[EAM (force field)] TiTaCu (space group P4/nmm) (remark: without LO-TO splitting): highest-frequency Γ mode without LO–TO splitting = 243 cm^-1
[EAM (force field)] TaW3Mo8 (space group Immm) (remark: without LO-TO splitting): highest-frequency Γ mode without LO–TO splitting = 274 cm^-1
[SevenNet-0 (machine-learned potential)] Y2IrSi2 (space group P4/mbm) (remark: without LO-TO splitting): highest-frequency Γ mode without LO–TO splitting = 388 cm^-1
[PBEsol] Zr4CoPt (space group I422) (remark: without LO-TO splitting): highest-frequency Γ mode without LO–TO splitting = 201 cm^-1
[PBEsol] Y5InSe4 (space group I4/m) (remark: without LO-TO splitting): highest-frequency Γ mode without LO–TO splitting = 216 cm^-1
[PBEsol] CeTi2O6 (space group P-31m) (remark: without LO-TO splitting): highest-frequency Γ mode without LO–TO splitting = 697 cm^-1
[PET-MAD-S 1.6 (machine-learned potential)] ScPdSi (space group P-6m2) (remark: without LO-TO splitting): highest-frequency Γ mode without LO–TO splitting = 335 cm^-1
[SevenNet-0 (machine-learned potential)] In2BPAs2 (space group Imm2) (remark: doubtful: it relaxed to a cell whose proportions differ from the given one's by over 8%; without LO-TO splitting): highest-frequency Γ mode without LO–TO splitting = 628 cm^-1
[PBEsol] Ag3Al5 (space group P4/mmm) (remark: without LO-TO splitting): highest-frequency Γ mode without LO–TO splitting = 318 cm^-1
[PBEsol] YNi4Ga2Al (space group R-3m) (remark: without LO-TO splitting): highest-frequency Γ mode without LO–TO splitting = 404 cm^-1
[PBEsol] RuCo4Ni (space group Amm2) (remark: without LO-TO splitting): highest-frequency Γ mode without LO–TO splitting = 299 cm^-1
[PBEsol] Pt4Pd5Zn4 (space group I4/m) (remark: without LO-TO splitting): highest-frequency Γ mode without LO–TO splitting = 225 cm^-1
[MACE-MPA-0 (machine-learned potential)] ZrRuFeSn (space group F-43m) (remark: without LO-TO splitting): highest-frequency Γ mode without LO–TO splitting = 199 cm^-1
[PBEsol] Ba2TiS3Se (space group Immm) (remark: without LO-TO splitting): highest-frequency Γ mode without LO–TO splitting = 325 cm^-1
[PBEsol] ScPd6Ga2 (space group C2/m) (remark: without LO-TO splitting): highest-frequency Γ mode without LO–TO splitting = 259 cm^-1
[PBEsol] V3Ru4Ni (space group I4/mmm) (remark: without LO-TO splitting): highest-frequency Γ mode without LO–TO splitting = 307 cm^-1
[PBEsol] Co2PtNi2 (space group C2/m) (remark: without LO-TO splitting): highest-frequency Γ mode without LO–TO splitting = 252 cm^-1
[MACE-MPA-0 (machine-learned potential)] Co4PtNi (space group Pmm2) (remark: without LO-TO splitting): highest-frequency Γ mode without LO–TO splitting = 227 cm^-1
[PET-OMat-S (machine-learned potential)] TiSnS2Se2 (space group Imm2) (remark: without LO-TO splitting): highest-frequency Γ mode without LO–TO splitting = 328 cm^-1
[PET-OMat-S (machine-learned potential)] PbSn2SSe2 (space group I4/mmm) (remark: without LO-TO splitting): highest-frequency Γ mode without LO–TO splitting = 130 cm^-1
[EAM (force field)] Fe5Pt2PdNi2 (space group Pmmm) (remark: without LO-TO splitting): highest-frequency Γ mode without LO–TO splitting = 273 cm^-1
[PET-OMat-S (machine-learned potential)] IrCo4Pt (space group P-3m1) (remark: without LO-TO splitting): highest-frequency Γ mode without LO–TO splitting = 276 cm^-1
[PBEsol] Fe5Sn (space group P-3m1) (remark: without LO-TO splitting): highest-frequency Γ mode without LO–TO splitting = 302 cm^-1
[PBEsol] In4P3Sb (space group R3m) (remark: without LO-TO splitting): highest-frequency Γ mode without LO–TO splitting = 315 cm^-1
[PBEsol] Ti6CN2O3 (space group C2/m) (remark: without LO-TO splitting): highest-frequency Γ mode without LO–TO splitting = 739 cm^-1
[PBEsol] Hf5MoN6 (space group P-62m) (remark: without LO-TO splitting): highest-frequency Γ mode without LO–TO splitting = 660 cm^-1
[PET-OMat-S (machine-learned potential)] Ti2MoSb (space group P4/mmm) (remark: without LO-TO splitting): highest-frequency Γ mode without LO–TO splitting = 261 cm^-1
[SevenNet-0 (machine-learned potential)] Ni2AgCu5 (space group Pmm2) (remark: without LO-TO splitting): highest-frequency Γ mode without LO–TO splitting = 254 cm^-1
[PBEsol] SrCuCrAs2 (space group I-4m2) (remark: without LO-TO splitting): highest-frequency Γ mode without LO–TO splitting = 268 cm^-1
[PBEsol] MnFe2Ni3 (space group C2/m) (remark: doubtful; without LO-TO splitting): highest-frequency Γ mode without LO–TO splitting = 297 cm^-1
[PBEsol] Ni2SnSb (space group P-6m2) (remark: without LO-TO splitting): highest-frequency Γ mode without LO–TO splitting = 274 cm^-1
[PBEsol] Ti2NbGe2 (space group P4/mbm) (remark: without LO-TO splitting): highest-frequency Γ mode without LO–TO splitting = 332 cm^-1